Simulation summary

Task: estimate the vdW-DF-C09 result for rhenium substituting for tantalum in L12 TaCo3 (Pm-3m) (1 in 8) (remark: doubtful: it includes the strain energy of another functional's geometry).
Answer: substitution energy 0.84 eV